Simulation summary

We ran PBEsol on Si: silicon with 4 H added, structure 8cc986 and found that its E_rel (start = 0) is -0.36 eV.